Cr$_2$YSiP in #107
functional: PBEsol
remark: not the ground state
bulk modulus B$_0$: 152 GPa

ordered Ba$_{0.5}$Sr$_{0.5}$PbO$_2$ in #65
functional: MACE-MPA-0 (machine-learned potential)
bulk modulus B$_0$: 80 GPa